We ran DFT (r2SCAN) on substitutional Re on the Li site in ferroelectric lithium metatantalate (remark: this charge state isn't settled) and found that its r_min(Re–O), charge state q = +6 is 1.81 angstrom, its off-center displacement of Re (charge state +6) is 0.18 angstrom, its r_min(Re–O), charge state q = +5 is 1.80 angstrom, its off-center displacement of Re (charge state +5) is 0.19 angstrom, its r_min(Re–O), charge state q = +4 is 1.89 angstrom and its off-center displacement of Re (charge state +4) is 0.19 angstrom.